{"formula": "WNi2Pt6", "sg": "C2/m", "xc": "r²SCAN", "ΔEf [eV per atom]": -0.18}
{"formula": "SrCa2Zn2Ga2", "sg": "R-3m, no. 166", "xc": "r²SCAN", "ΔEf [eV per atom]": -0.42}
{"formula": "CsCuFeF6", "sg": "P-1, no. 2", "xc": "r²SCAN+U", "ΔEf [eV per atom]": -2.54}
{"formula": "Hf4RhCu3", "sg": "Pmmm, no. 47", "xc": "r²SCAN", "ΔEf [eV per atom]": -0.30}